Calculated properties

r2SCAN with semicore states gives the 24 In atoms in low-density a-InGaZnO₄ (ρ = 5.24 g/cm³) (pristine, quenched model 5) (remark: such values missed their lab check, which had only other elements; a learned potential made the glass) a mean abs(C_Q) of In-115 over all sites of 237 MHz, a ⟨abs(C_Q)⟩ of ¹¹⁵In over the 17 sites with 5 In–O bonds each of 227 MHz and a ⟨abs(C_Q)⟩ of ¹¹⁵In over the 6 sites with 6 In–O bonds each of 247 MHz.